Computed values

Y₃Sc₂Ge₃ (P6₃/mcm) by r²SCAN (remark: the magnetic order is undecided) -> magnetization M 0.09 μB/atom
Cs₂KYH₆ (P2₁) by r2SCAN+U ΔSCF, scaled to measurement -> est. first 4f-to-5d transition energy of Ce(III) in absorption 2.10 eV
Mg₆Cd₂S₇Cl₂ (Immm) by r2SCAN+rVV10 -> hydrogenic donor binding energy 48.1 meV, donor Bohr radius 10.4 Å, effective static dielectric constant seen by a point charge 14.4
WMoP2N2 (Pmc21), interstitial H by r2SCAN, against HSE06's band edges -> depth of the donor charge transition level from the CBM 0.08 eV, acceptor CTL w.r.t. VBM 1.46 eV, trap depth of the deepest defect level, relative to the nearest band edge 0.08 eV, H⁺ interstitial formation energy at the valence band edge 1.39 eV